Simulation summary

| Formula | System | Theory | Remark | Mean on-site electrostatic potential of layer 5 with respect to that of layer 4 (layers labeled from the bottom) [mV] | Electron transfer into layer 5 from the underlying layer 4 [×10¹² cm⁻²] | Mean on-site electrostatic potential of layer 6 with respect to that of layer 5 (layers labeled from the bottom) [mV] | Electron transfer into layer 6 from the underlying layer 5 [×10¹² cm⁻²] |
|---|---|---|---|---|---|---|---|
| 6-layer WSe₂ with stacking sequence AbA-BcB-AbA-BcB-CaC-BcB | sites lettered from the bottom, anions in capitals | r2SCAN+rVV10 | not checked against measurements | -48.1 | 1.47 | 38.9 | -1.37 |
| 6-layer stack of BN in Ab Bc Ab Ca Bc Ca stacking | sites lettered from the bottom, anions in capitals | r2SCAN+rVV10 | not checked against measurements | -123.2 | 3.27 | 90.3 | -2.99 |
| AbA–BcB–CaC–BcB–CaC–AbA-stacked 6-layer MoS₂ slab | sites lettered from the bottom, anions in capitals | r2SCAN+rVV10 | not checked against measurements | -55.6 | 1.78 | -62.4 | 1.82 |